Crystal, Space group, System, Functional, Remark, Formation energy [eV]
Pb2Sn3HgTe6, P-1, "neutral Sn vacancy (site 1 of 2), 36-atom cell, from the pure elements", HSE, doubtful: it includes the strain energy of another functional's geometry, 0.59
LaZnHfAs3, "P21/m, #11", "neutral arsenic-on-zinc antisite defect, supercell size: 24 atoms, reference: pure elements", MACE-MPA-0 (machine-learned potential), -, 1.50
FeCoNi4, "Pmm2, #25", "neutral nickel-on-iron antisite defect, supercell size: 36 atoms, reference: pure elements", GGA-PBEsol, -, 0.08
InNbO4, Pnc2, "neutral In-on-Nb antisite, 24-atom cell, from the pure elements", PET-OMat-S+D3(BJ) (machine-learned potential), -, 7.37
LiLuNiSn, F-43m, "neutral Li vacancy, 32-atom cell, from the pure elements", r2SCAN+rVV10, -, 0.20
Sc8Si3Te4Se, "R-3m, #166", "neutral tellurium-on-silicon antisite defect, supercell size: 32 atoms, reference: pure elements", GAM, doubtful: it includes the strain energy of another functional's geometry, -0.59
Mg4SnSb, P4/mmm, "neutral Sb vacancy, 48-atom cell, from the pure elements", MACE-MPA-0 (machine-learned potential), -, 1.78
La3Y3ScSe8, R-3m, "neutral Se vacancy (5-fold site), 30-atom cell, from the pure elements", PET-OMat-S (machine-learned potential), -, 4.32
Ag4Cu, "C2/m, #12", "neutral vacant silver site, supercell size: 30 atoms, chemical potential limit: Cu-rich", r2SCAN+D4, -, 1.06
shandite Co3Sn2Se2, -, "neutral cobalt-on-selenium antisite defect, supercell size: 28 atoms, reference: pure elements", GGA-PBEsol, -, 2.73
Ba3Sr3AgZn2, "P31m, #157", "neutral vacant strontium site, supercell size: 27 atoms, reference: pure elements", r²SCAN, -, 0.54
Pb8Se3Te5, Pmm2, "neutral Te vacancy (site 3 of 3), 32-atom cell, from the pure elements", revTPSS, doubtful: it includes the strain energy of another functional's geometry, 2.27
InBPAs, Pmm2, "neutral P-on-As antisite, 32-atom cell, from the pure elements", GGA-PBEsol, -, -0.32
Ti10PtSb5, I422, "neutral Ti-on-Sb antisite (next to 10 Ti), 32-atom cell, from the pure elements", LDA, doubtful: it includes the strain energy of another functional's geometry, 2.18
beta-PtO2, -, "neutral interstitial hydrogen atom, supercell size: 24 atoms, chemical potential limit: O-rich", r²SCAN, -, -0.13
Ge15C, "P1, #1", "neutral interstitial fluorine atom, supercell size: 32 atoms, chemical potential limit: C-rich", LDA, doubtful: it includes the strain energy of another functional's geometry, -2.01
TaNbAgS4, -, "neutral vacant tantalum site in a sheet, supercell size: 28 atoms, reference: pure elements", optB88-vdW, doubtful: it includes the strain energy of another functional's geometry, 4.75
Sr2CuF6, "Cmce, #64", "neutral vacant fluorine site (3-fold site), supercell size: 36 atoms, reference: pure elements", SevenNet-0 (machine-learned potential), -, 3.23
Hf3Rh4In, R-3m, "neutral O interstitial, 32-atom cell, from the pure elements", MACE-MPA-0 (machine-learned potential), -, -2.94
Sn4Bi2P, "R-3m, #166", "neutral tin self-interstitial, supercell size: 28 atoms, reference: pure elements", r²SCAN, doubtful, 1.20
MoCoNi2Si5, "I-4m2, #119", "neutral molybdenum-on-cobalt antisite defect, supercell size: 45 atoms, reference: pure elements", r²SCAN, -, 2.19
Nb6InS8, "P3, #143", "neutral vacant sulfur site (site 2 of 4), supercell size: 30 atoms, reference: pure elements", r2SCAN+SOC, doubtful: it includes the strain energy of another functional's geometry, 3.50
Ra2PdO3, Immm, "neutral O vacancy (next to 1 Pd), 30-atom cell, from the pure elements", r²SCAN, -, 3.58
La3Ag5Zn6, "C2/m, #12", "neutral vacant zinc site (8-fold site), supercell size: 28 atoms, reference: pure elements", SevenNet-0 (machine-learned potential), -, 0.81